Computed values

## TlIn (space group R$\bar{3}$m)
DFT-PBE results
electronic DOS in a window of about ±0.2 eV centered on the Fermi energy: 0.508 states/eV per atom
avg. Fermi velocity v$_F$: 11.30 10⁵ m/s

## (10$\bar{1}$0) delta′-niobium nitride surface, film thickness 7.8 Å
rev-vdW-DF2 results
electronic DOS in a window of about ±0.2 eV centered on the Fermi energy: 0.478 states/eV per atom

## (110) NbW$_4$ surface (space group I4/mmm), film thickness 6.7 Å
DFT-PBEsol results
electronic DOS in a window of about ±0.2 eV centered on the Fermi energy: 0.970 states/eV per atom

## CuAl2-type CrSb2 (space group I4/mcm), (101) surface, 10.8 Å film
DFT (LDA) results
electronic DOS in a window of about ±0.2 eV centered on the Fermi energy: 0.873 states/eV per atom
spin polarization P close to the Fermi level: 29.08 %
maximum atom-resolved spin moment: 2.724 μ_B

## (001) Fe$_2$Co$_3$ surface (space group I4/mmm), film thickness 14.2 Å
DFT-PBE results
electronic DOS in a window of about ±0.2 eV centered on the Fermi energy: 0.664 states/eV per atom
spin polarization P close to the Fermi level: -56.69 %
maximum atom-resolved spin moment: 2.701 μ_B

## NiFe (space group C2/m), (001) surface, 4.3 Å film
vdW-DF-C09 results
electronic DOS in a window of about ±0.2 eV centered on the Fermi energy: 1.039 states/eV per atom
spin polarization P close to the Fermi level: -67.84 %
maximum atom-resolved spin moment: 2.933 μ_B

## (010) NiAgCu$_4$ surface (space group Cm), film thickness 3.7 Å
DFT-PBE results
remark: doubtful
electronic DOS in a window of about ±0.2 eV centered on the Fermi energy: 0.453 states/eV per atom

## (110) L21 LuCu$_2$In surface, film thickness 4.6 Å
PBE+D3(BJ) results
electronic DOS in a window of about ±0.2 eV centered on the Fermi energy: 0.499 states/eV per atom

## ScNbSi2 (space group Pmc21), (010) surface, 5.2 Å film
DFT (LDA) results
electronic DOS in a window of about ±0.2 eV centered on the Fermi energy: 0.985 states/eV per atom

## (100) YAlSi surface (space group Cmcm), film thickness 4.0 Å
AM05 results
electronic DOS in a window of about ±0.2 eV centered on the Fermi energy: 0.469 states/eV per atom

## (111) fcc iridium surface (space group Fm$\bar{3}$m), film thickness 11.2 Å
BLYP results
electronic DOS in a window of about ±0.2 eV centered on the Fermi energy: 1.172 states/eV per atom

## (0001) omega-zirconium surface, film thickness 8.3 Å
AM05 results
electronic DOS in a window of about ±0.2 eV centered on the Fermi energy: 1.458 states/eV per atom

## (100) rutile vanadium dioxide surface, film thickness 4.5 Å
DFT-PBEsol results
electronic DOS in a window of about ±0.2 eV centered on the Fermi energy: 0.399 states/eV per atom
spin polarization P close to the Fermi level: 98.10 %
maximum atom-resolved spin moment: 1.001 μ_B

## Zr$_2$CN (space group R$\bar{3}$m)
DFT (r2SCAN) results
electronic DOS in a window of about ±0.2 eV centered on the Fermi energy: 0.235 states/eV per atom
avg. Fermi velocity v$_F$: 8.646 10⁵ m/s

## Ti2Cd (space group I4/mmm), (110) surface, 8.1 Å film
DFT-PBE results
electronic DOS in a window of about ±0.2 eV centered on the Fermi energy: 1.397 states/eV per atom

## (0001) hcp cobalt surface (space group P6$_3$/mmc), film thickness 6.0 Å
DFT-PBEsol results
electronic DOS in a window of about ±0.2 eV centered on the Fermi energy: 1.206 states/eV per atom
spin polarization P close to the Fermi level: -74.70 %
maximum atom-resolved spin moment: 1.798 μ_B